LiAgMn2Br6 (R3)
functional: r2SCAN+U+rVV10
hole effective density of states (Nv) at 300 K: 1.6e+20 cm⁻³
ΔE to next VB (same spin): 0.00 eV
energy distance to the opposite-spin VBM: 0.04 eV